Simulation summary

Q: What does HSE06 give for Ti4N4SO in Cm, no. 8 (remark: doubtful: it includes the strain energy of another functional's geometry)?
A: The E_mix (ref. Ti2N2O and Ti2N2S, both Cmc21) is 3.547 meV per atom.